Calculated properties

## Lu2Ba3Se6 in I4/mmm
MACE-MPA-0 (machine-learned potential) results
shear modulus (Hill average): 10.48 GPa
Young's modulus (Hill average): 28.99 GPa
elastic constant C11: 55.09 GPa
elastic constant C12: 46.36 GPa
elastic constant C13: 23.47 GPa
elastic constant C33: 72.97 GPa

## Hg2ZnMgSeTe3 in Pmm2
MACE-MPA-0 (machine-learned potential) results
shear modulus (Hill average): 14.79 GPa
Young's modulus (Hill average): 39.25 GPa
Poisson's ratio (Hill average): 0.327
longitudinal speed of sound in a polycrystal: 3.095 km/s
transverse speed of sound in a polycrystal: 1.569 km/s
elastic Debye temperature: 163.4 K

## SrGeF6 in Fm-3m
PBEsol results
shear modulus (Hill average): 20.59 GPa
Young's modulus (Hill average): 54.91 GPa
elastic constant C11: 144.3 GPa
elastic constant C12: 10.27 GPa
elastic constant C44: 6.64 GPa

## Sc2O2S in P-3m1
PET-OMat-S+D3(BJ) (machine-learned potential) results
shear modulus (Hill average): 74.85 GPa
Young's modulus (Hill average): 191.0 GPa
elastic constant C11: 235.8 GPa
elastic constant C12: 101.9 GPa
elastic constant C13: 94.50 GPa
elastic constant C33: 225.6 GPa

## Y3LaSe8 in Cm
PET-OMAD-S+D3(BJ) (machine-learned potential) results
shear modulus (Hill average): 17.21 GPa
Young's modulus (Hill average): 47.05 GPa
highest zone-centre vibration of the computed cell: 275.8 cm⁻¹
Poisson's ratio (Hill average): 0.367
longitudinal speed of sound in a polycrystal: 3.804 km/s
transverse speed of sound in a polycrystal: 1.745 km/s

## AlInSc2N4 in P2/m
N12 results
shear modulus (Hill average): 129.9 GPa
Young's modulus (Hill average): 324.2 GPa
Poisson's ratio (Hill average): 0.248
longitudinal speed of sound in a polycrystal: 8.328 km/s
transverse speed of sound in a polycrystal: 4.820 km/s

## Al2AgCuCo4 in Cmmm
MACE-MPA-0 (machine-learned potential) results
shear modulus (Hill average): 45.94 GPa
Young's modulus (Hill average): 125.0 GPa
highest zone-centre vibration of the computed cell: 308.0 cm⁻¹
Poisson's ratio (Hill average): 0.360
longitudinal speed of sound in a polycrystal: 5.249 km/s
transverse speed of sound in a polycrystal: 2.452 km/s

## InGeS3 in P-31m
PET-MAD-S 1.6+D3(BJ) (machine-learned potential) results
shear modulus (Hill average): 29.51 GPa
Young's modulus (Hill average): 75.52 GPa
elastic constant C11: 116.1 GPa
elastic constant C12: 44.08 GPa
elastic constant C13: 32.34 GPa
elastic constant C33: 77.65 GPa

## ordered AlAs0.25Sb0.75 in Pmm2
PET-OMat-S (machine-learned potential) results
shear modulus (Hill average): 30.23 GPa
Young's modulus (Hill average): 76.05 GPa
Poisson's ratio (Hill average): 0.258
Vickers hardness (empirical estimate): 4.564 GPa
longitudinal speed of sound in a polycrystal: 4.811 km/s
transverse speed of sound in a polycrystal: 2.748 km/s

## SnPb2MgTe4 in P2/m
PET-OMat-S (machine-learned potential) results
shear modulus (Hill average): 21.48 GPa
Young's modulus (Hill average): 54.64 GPa
Poisson's ratio (Hill average): 0.272
longitudinal speed of sound in a polycrystal: 3.177 km/s
transverse speed of sound in a polycrystal: 1.778 km/s
elastic Debye temperature: 184.4 K

## K3RbCdAs2 in R3m
SevenNet-0 (machine-learned potential) results
shear modulus (Hill average): 6.16 GPa
Young's modulus (Hill average): 15.83 GPa
elastic constant C11: 21.44 GPa
elastic constant C12: 8.07 GPa
elastic constant C13: 7.37 GPa
elastic constant C33: 22.31 GPa

## SnTa5 in Cmmm
PET-OMAD-S (machine-learned potential) results
shear modulus (Hill average): 63.52 GPa
Young's modulus (Hill average): 170.4 GPa
Poisson's ratio (Hill average): 0.341
longitudinal speed of sound in a polycrystal: 4.097 km/s
transverse speed of sound in a polycrystal: 2.013 km/s
elastic Debye temperature: 256.4 K

## Cu5Be3S6Se2 in P3m1
MACE-MPA-0 (machine-learned potential) results
shear modulus (Hill average): 25.63 GPa
Young's modulus (Hill average): 69.08 GPa
elastic constant C11: 103.2 GPa
elastic constant C12: 58.31 GPa
elastic constant C13: 54.33 GPa
elastic constant C33: 146.5 GPa

## ordered HgSe0.6Te0.4 in R3m
PET-OMAD-S (machine-learned potential) results
shear modulus (Hill average): 12.10 GPa
Young's modulus (Hill average): 33.34 GPa
elastic constant C11: 66.86 GPa
elastic constant C12: 36.59 GPa
elastic constant C13: 31.90 GPa
elastic constant C33: 73.58 GPa

## stannite-type SnCdCu2Se4
PET-OMAD-S (machine-learned potential) results
shear modulus (Hill average): 19.77 GPa
Young's modulus (Hill average): 53.44 GPa
elastic constant C11: 75.69 GPa
elastic constant C12: 52.69 GPa
elastic constant C13: 52.47 GPa
elastic constant C33: 72.74 GPa

## Zn2HgCd2Se5 in R3m
Stillinger-Weber (force field) results
shear modulus (Hill average): 26.87 GPa
Young's modulus (Hill average): 69.88 GPa
elastic constant C11: 104.8 GPa
elastic constant C12: 42.81 GPa
elastic constant C13: 35.06 GPa
elastic constant C33: 91.94 GPa

## ZnB2O4 in C2/c
PET-OMat-S (machine-learned potential) results
shear modulus (Hill average): 41.25 GPa
Young's modulus (Hill average): 106.6 GPa
Poisson's ratio (Hill average): 0.292
longitudinal speed of sound in a polycrystal: 5.778 km/s
transverse speed of sound in a polycrystal: 3.132 km/s
elastic Debye temperature: 509.5 K

## SnSi3Ge3C in Cm
PBEsol results
shear modulus (Hill average): 45.55 GPa
Young's modulus (Hill average): 116.3 GPa
highest zone-centre vibration of the computed cell: 623.5 cm⁻¹
energy of mixing from SnSi6C and SnGe6C in the Cm structure: 26.52 meV/atom
Poisson's ratio (Hill average): 0.277
Vickers hardness (empirical estimate): 6.878 GPa

## GaAlMn2LaC in P4mm
r2SCAN results
remark: doubtful
shear modulus (Hill average): 74.97 GPa
Young's modulus (Hill average): 182.6 GPa
elastic constant C11: 197.0 GPa
elastic constant C12: 71.00 GPa
elastic constant C13: 63.67 GPa
elastic constant C33: 182.2 GPa

## Nb2CuSb3 in P-4m2
PET-OMAD-S (machine-learned potential) results
shear modulus (Hill average): 69.76 GPa
Young's modulus (Hill average): 176.6 GPa
elastic constant C11: 179.0 GPa
elastic constant C12: 112.1 GPa
elastic constant C13: 80.70 GPa
elastic constant C33: 226.1 GPa

## Hg3Cd2SSe4 in R3m
MACE-MPA-0 (machine-learned potential) results
shear modulus (Hill average): 12.65 GPa
Young's modulus (Hill average): 34.35 GPa
elastic constant C11: 62.35 GPa
elastic constant C12: 31.56 GPa
elastic constant C13: 27.23 GPa
elastic constant C33: 66.01 GPa

## AuPd3Ca2 in R-3m
PET-OMat-S (machine-learned potential) results
shear modulus (Hill average): 38.11 GPa
Young's modulus (Hill average): 100.2 GPa
elastic constant C11: 142.1 GPa
elastic constant C12: 60.66 GPa
elastic constant C13: 60.43 GPa
elastic constant C33: 163.0 GPa

## Sr2OsO6 in P-3
PBEsol results
shear modulus (Hill average): 36.42 GPa
Young's modulus (Hill average): 96.47 GPa
elastic constant C11: 167.4 GPa
elastic constant C12: 58.95 GPa
elastic constant C13: 53.78 GPa
elastic constant C33: 156.8 GPa

## SnInTi6 in P-6m2
MACE-MPA-0 (machine-learned potential) results
shear modulus (Hill average): 16.92 GPa
Young's modulus (Hill average): 48.40 GPa
elastic constant C11: 142.1 GPa
elastic constant C12: 135.2 GPa
elastic constant C13: 70.44 GPa
elastic constant C33: 203.9 GPa